ωB97M-V/C-PCM//B3LYP-D4 with no outer waters predicts that [V(H₂O)₆]³⁺(aq) + C₂H₄NO₂⁻(aq) ⇌ [V(C₂H₅NO₂)(OH)(H₂O)₄]²⁺(aq) + H₂O (ligand, in any protonation state: glycinate) (remark: the same calculation in ωB97M-V/SMD missed its lab check) has a log10 of the stability constant at 25 °C of 35.1.
r²SCAN gives a Ga atom (bonded to 5 O; 3.98 Å from the defect) at an O vacancy holding one H (charge -1; as H on metal; the missing O was bonded to 2 Ga and 1 Zn; nearest metals Ga at 1.5 Å, Ga at 1.5 Å, Zn at 2.1 Å, Zn at 3.5 Å and Zn at 3.6 Å) in a-InGaZnO (In:Ga:Zn = 1:4:1) (remark: not checked against measurements; a learned potential made the glass; metals trap two of the electrons, and in HSE06 such forms are almost never as stable as charge +1; without the cell's charged background, about 0.2 eV higher per unit of positive charge; with the core hole its sign may differ) an initial-state contribution to the Ga 1s binding energy shift from the average over Ga atoms in the defect-free film of 0.41 eV and an initial-state Ga 1s core-level binding energy shift relative to the same atom in the defect-free structure of 0.04 eV.
ωB97M-V/SMD//B3LYP-D4 predicts that the aqueous cleavage of the Sn-O bond of SnF3-OSn(OH)3 (a cluster model of SnO2) by F⁻ (3 further explicit waters, etchant at 1 mol/L, a path on which the metal first binds the new group) (remark: this method missed its lab check; includes the metal's uptake of water; the metal may hold too few waters; forms with a further bridge, which can be much lower, were left out) has a G(reactant complex) − G(separated reactants) at 25 °C of -158.9 kJ mol⁻¹, a Gibbs energy of activation for TS1 measured from the separated reactants (Sn-F formation and H transfer, 25 °C) of -119.8 kJ mol⁻¹, a ΔG of the intermediate vs. separated reactants (bond intact, new ligand other than H2O on the metal, 25 °C) of -204.9 kJ mol⁻¹ and a G_rel of the product complex (25 °C, reference: infinitely separated reactants) of -166.2 kJ mol⁻¹.
DD-PBE0 on HSE06 geometries gives a Cr dopant on a Si site in sinoite (disilicon dinitride oxide) (defect charge -1, electron spin 3/2, point symmetry ~C1) a sum of Cr atomic spin populations of 2.78 electrons, a sum of N atomic spin populations of 0.10 electrons, a sum of O atomic spin populations of 0.07 electrons and a sum of Si atomic spin populations of 0.06 electrons.
HSE06 on r2SCAN geometries gives an extra Rh atom in borophosphosilicate glass with three B and two P to 14 Si (Fermi level at mid-gap) (remark: not checked against measurements; the glass is a bond-switching model) an equilibrium charge state of 1 e.
ωB97M-V//ωB97X-D3(BJ) gives gaseous Hf(SiH3)(NMe2)3 (name: tris(dimethylamido)(silyl)hafnium) a N 2p contribution to the orbital from which the electron is removed in vertical ionisation of 66 %, a H 1s contribution to the orbital from which the electron is removed in vertical ionisation of 18 %, a Hf 5d contribution to the orbital from which the electron is removed in vertical ionisation of 8 % and a r.m.s. radius of the orbital that loses an electron on vertical ionisation of 1.7 Å.
HSE06 on r2SCAN geometries predicts that a Ga atom (neighbours O at 1.83, 1.86, 1.91 and 1.93 Å; nearest metal Ga at 2.72 Å; 2.26 Å from the defect) at an O vacancy (charge +2; the missing O was bonded to 3 Ga; nearest metals Ga at 1.8 Å, Ga at 2.3 Å, Ga at 2.4 Å, Ga at 2.5 Å and In at 3.5 Å) in amorphous indium gallium oxide with an atomic In:Ga ratio of 1:5 (remark: such values missed their lab check; a learned potential made the glass) has a ⁷¹Ga quadrupolar coupling constant C_Q of 33.7 MHz and an electric field gradient asymmetry parameter of 0.39.
r²SCAN predicts that an O atom (neighbours Ga at 1.82 Å (which has 4 O), Zn at 1.91 Å (4 O), In at 2.08 Å (4 O); 3.29 Å from the defect) at an O vacancy holding two H (charge 0; as two H on metals; the missing O was bonded to 4 Zn; nearest metals Zn at 1.8 Å, Zn at 2.1 Å, Zn at 2.4 Å, Zn at 2.8 Å and Ga at 3.4 Å) in a-InGaZnO (In:Ga:Zn = 1:3:6) (remark: not checked against measurements; a learned potential made the glass; with the core hole its sign may differ) has an initial-state contribution to the O 1s binding energy shift from the average over O atoms in the defect-free film of 0.35 eV and an initial-state O 1s core-level binding energy shift relative to the same atom in the defect-free structure of 0.30 eV.
harmonic transition-state theory on optB88-vdW//rev-vdW-DF2 predicts that dissociation of adsorbed SiH₂I₂ into SiH₂I* and I* on Si-terminated MoSi₂(112) (tetragonal phase) bearing 4.0 PF₃ per nm² (1.24 nm² surface supercell) (remark: the same calculation in rev-vdW-DF2 missed its lab check on clean surfaces' barriers; the surface itself rearranges; the layer rearranges into a lower form than its reference; an adsorbed state may be short-lived; the layer has a lower arrangement that the search missed; counts from the reactant's rearranged layer; the top may be too high, as its layer is in a higher form than the reactant's; the search may have missed a lower arrangement of the layer; only an estimate, as no saddle converged) has a log10 of the rate constant of the forward reaction in s⁻¹ at 200 °C of 6.6, a log10 of the rate constant of the forward reaction in s⁻¹ at 300 °C of 7.5 and a log10 of the rate constant of the forward reaction in s⁻¹ at 400 °C of 8.1.
PBEsol on HSE06 geometries predicts that F on O's site next to Ti on Hf's site in HfO2 in Pca21 (charge 0, spin 1/2, on the O site with 3 Hf at a mean 2.10 Å, about C1 symmetry, nucleus: Ti with 6 O at 2.04 to 2.39 Å and 1 F at 2.15 Å, part of the defect and with the most spin) (remark: transition-metal guests' couplings missed their lab check; much of the isotropic part may be the PAW potential's error; the electron may be partly the host's own; the orbital term is left out, and may be large) has an isotropic hyperfine parameter a for ⁴⁷Ti of 36.5 MHz.
r2SCAN+rVV10 on r2SCAN geometries gives interstitial W in amorphous Zr₂Al₂O₇ (q = +6 e, Fermi level in mid-gap, arithmetic mean over the global-minimum sites of the cells) (remark: not checked against measurements; a learned potential made the glass) a solution energy relative to bulk W of 1.96 eV and a solution energy relative to a free tungsten atom of -6.40 eV.
PBEsol ΔSCF on r2SCAN+rVV10 geometries predicts that an S atom (in CH3O3S; bonded to 3 O and C) of the adsorbed product of the step OH* + MeSO3H → O3SMe* + H2O on hydroxylated anatase TiO₂(001) surface (4.7 terminal OH/nm²) (coverage = 0.78/nm2) (remark: its lab check passed, but had no case like this; the real surface's full reconstruction is left out; the product may have lower forms) has a S 2p3/2 BE (vs. E_vac of the adsorbate-free surface, one-point calibration to experiment) of 173.68 eV.